Computed values

According to DFT-r2SCAN, ordered In0.5Ga0.5S0.75Se0.25 in P3m1, No. 156 (remark: doubtful: it includes the strain energy of another functional's geometry) has a ΔHf of -0.7 eV/atom. According to HSE12s, ordered W0.5Mo0.5S1.5Te0.5 in P3m1, No. 156 has a theoretical minimum vertical band gap of 0.834 eV.